formula & space group & case & functional & remark & result \\
\hline
rhombohedral NbS$_2$ & R-3m & -1.5% isotropic strain within the (0001) plane & rVV10 & - & density of states within about 0.2 eV of the Fermi level 0.599 states/eV per atom; mean Fermi velocity 4.317 10⁵ m/s; energy relative to the unstrained cell 4.746 meV/atom; mean in-plane stress, positive in tension -2.597 GPa \\
orthorhombic MnNb$_2$Pt$_4$V & Cmmm & - & HSE06 hybrid DFT & - & density of states within about 0.2 eV of the Fermi level 0.403 states/eV per atom; spin polarisation near the Fermi level -19.59 %; largest spin moment on one atom 4.146 μB \\
rhombohedral CoGe$_4$Pd & R-3m & -1% isotropic strain within the (0001) plane & HSE06 hybrid DFT & - & density of states within about 0.2 eV of the Fermi level 0.229 states/eV per atom; energy relative to the unstrained cell 2.159 meV/atom; mean in-plane stress, positive in tension -2.067 GPa \\
NiZn2Si & I4/mmm & - & LDA (VWN) & - & density of states within about 0.2 eV of the Fermi level 0.384 states/eV per atom; mean Fermi velocity 7.175 10⁵ m/s \\
tetragonal Mo$_4$Ru$_3$W & I4/mmm & - & SCAN & - & density of states within about 0.2 eV of the Fermi level 1.286 states/eV per atom \\
trigonal LaMgNi$_2$P$_2$ & P-3m1 & - & LAK & - & density of states within about 0.2 eV of the Fermi level 0.472 states/eV per atom \\
tetragonal CGe$_3$Sn$_4$ & P-4m2 & - & HSE06 hybrid DFT & - & density of states within about 0.2 eV of the Fermi level 0.038 states/eV per atom \\
MgLu3Y2 & P4/mmm & - & HSE06 hybrid DFT & - & density of states within about 0.2 eV of the Fermi level 1.171 states/eV per atom; shear modulus (Hill average) 24.08 GPa; Young's modulus (Hill average) 60.45 GPa; elastic constant C11 73.92 GPa; elastic constant C12 16.34 GPa; elastic constant C13 33.86 GPa \\
rhombohedral AgAl$_4$Si & R-3m & - & SCAN & - & density of states within about 0.2 eV of the Fermi level 0.274 states/eV per atom \\
tetragonal Ir$_2$VZn & P4/mmm & - & r2SCAN meta-GGA & - & density of states within about 0.2 eV of the Fermi level 0.722 states/eV per atom; mean Fermi velocity 5.030 10⁵ m/s; Drude plasma energy (mean over directions) 6.817 eV; Drude plasma energy (in the basal plane) 6.718 eV; Drude plasma energy (along c) 7.010 eV; resistivity times mean free path, ρλ (mean over directions) 6.699 10⁻¹⁶ Ω m² \\
monoclinic P$_2$SSe$_3$Zr$_4$ & Pm & - & DFT-LDA & doubtful & density of states within about 0.2 eV of the Fermi level 0.377 states/eV per atom \\
monoclinic C$_2$Ta$_3$V & Pm & constrained to the Ta$_3$NbC$_2$ lattice & rev-vdW-DF2 & - & density of states within about 0.2 eV of the Fermi level 0.350 states/eV per atom \\